Calculations on AlGa3P2As2 (R3m) with r²SCAN yield a volumetric mass density of 4.325 g/cm³, a mean distance to the closest neighbouring atom of 2.386 Å, a lattice constant a of 3.932 Å, a c lattice constant of 38.53 Å and an average of the 4 shortest interatomic distances from the Al site of 2.409 Å. Calculations on B2Al5As4P3 (#160) with r²SCAN yield a volumetric mass density of 3.371 g/cm³, a mean distance to the closest neighbouring atom of 2.240 Å, a lattice constant a of 3.778 Å, a c lattice constant of 65.65 Å and an average of the 4 shortest interatomic distances from the P site of 2.262 Å.